DFT results

HSE gives PtSeTe(010) [#11] (film thickness 9.8 Å) a work function Φ of 5.1 eV.
LDA predicts that the Pd_Si defect (site 3 of 3) in BaSi2 (barium silicide) [#62] (1 of 16 replaced) has a calculated maximum bandgap in the neighbourhood of the Fermi energy of 0.338 eV and a calculated energy gap between occupied and unoccupied states of 0.054 eV. In the lab, undoped BaSi2 (orthorhombic, BaSi2 type, Pnma) shows a band gap of 1.3 eV (300 K, indirect; one of two listed values).
HSE gives a (11-20)-oriented surface of LiSnS2 (lithium tin sulfide) [#166] (film thickness 9.4 Å) (remark: doubtful: it includes the strain energy of another functional's geometry) an E_surf of 0.0 J/m2.
PET-MAD-S 1.6 (machine-learned potential) predicts that Mo3PtSeS3Te4 [#160] has an atomic volume of 23 A^3/atom.